Calculated properties

According to PBE+D3(BJ), MoSSe (No. 6) (superlattice, 1/1 stacking) has a mean S–neighbor distance (3 nearest neighbors) of 2.402 Å and a mean Se–neighbor distance (3 nearest neighbors) of 2.525 Å.
At the vdW-DF level, GeSi<sub>4</sub>Sn (No. 119) (superlattice, 1/1 stacking) shows a calculated energy band gap of 0.52 eV.
At the DFT (PBE) level, wurtzite AlP (No. 186) shows a m<sub>e</sub>* of 0.33 mₑ.
According to DFT (PBE), GeNi<sub>2</sub>SiTi<sub>2</sub> (No. 160) (superlattice, 2/2 stacking) has a volume per atom of 14.8 Å3/atom.
At the r2SCAN meta-GGA level, As<sub>2</sub>Ta (No. 139) shows a calculated energy band gap of 0.00 eV.
According to MACE-MPA-0 (machine-learned potential), Co<sub>2</sub>Fe<sub>2</sub>NiPt (No. 99) (superlattice, 2/2 stacking) has a formation enthalpy of -0.03 eV/atom.
According to r2SCAN meta-GGA, P<sub>2</sub>SSeTh<sub>2</sub> (No. 99) (superlattice, 1/1 stacking) has a volume per atom of 22.6 Å3/atom.
At the GW (G₀W₀@PBE) level, S<sub>2</sub>SeSn<sub>4</sub>Te (No. 6) shows a calculated energy band gap of 0.50 eV.
At the PBE+D2 level, a sheet of In<sub>2</sub>SSe (bilayer, one layer rotated by 180°, Se at the hollow site) (remark: doubtful) shows a CBM depth below vacuum of 4.88 eV.
At the PBE+SOC level, a sheet of MoSeTe (two layers, parallel, Te over Se) (remark: doubtful) shows a CBM depth below vacuum of 4.71 eV.
According to DFT (PBE), HfO<sub>8</sub>TiW<sub>2</sub> (No. 47) (superlattice, 1/1 stacking) has a mean Hf–neighbor distance (6 nearest neighbors) of 2.063 Å.
At the DFT (PBE) level, Fe2CoPt3Ni2 (Pmm2) shows a density of states N(E) averaged over approximately E<sub>F</sub> ± 0.4 eV of 0.855 states/eV per atom, a spin polarisation in the vicinity of the Fermi level of -45.43 % and a maximum local spin moment of 3.057 μB.